Calculated properties

Formula & Symmetry & System & Functional & Remark & Result \\
\hline
Bi$_2$AlS$_4$Cl & C2/m & - & r²SCAN & - & B$_0$ 32 GPa \\
TiMn$_2$Fe$_5$ & I4/mmm & +3% biaxial strain in the (001) plane, other dimensions held & r²SCAN & doubtful & magnetization M 2.4 μ_B/atom \\
Mg$_4$Co$_2$NiZn & R-3m & - & SevenNet-l3i5 (machine-learned potential) & - & ΔH$_f$ 0.0 eV atom⁻¹ \\
Cu$_7$In & Fm-3m & - & LDA & - & DOS within ~0.2 eV of E$_F$ 0.240 states/eV per atom \\